First-principles data

formula, space group, theory, direct absorption edge (α = 1 μm⁻¹) [eV], calculated onset energy in excess of the band gap E_g [eV], direct absorption edge (α = 10 μm⁻¹) [eV], direct absorption coefficient at 589 nm [per μm], "ideal solar cell efficiency η (thickness L = 0.5 μm, direct absorption) [%]"
C7H6O2S5, "P21, #4", r2SCAN+rVV10 shifted to the HSE06 gap, 3.02, 0.18, 3.03, 0.00, 3.0